Simulation summary

| Formula | Symmetry | Case | Method | Length of lattice vector a [Å] | Lattice constant c [Å] | Mean dopant-site bond length (CN = 6) [Å] | Relative variation of the volume per atom [%] |
|---|---|---|---|---|---|---|---|
| ZrTiN2 | R-3m | Fe on the Ti site, 1/7 substitution | DFT-PBE | 3.155 | 15.19 | 2.246 | 0.185 |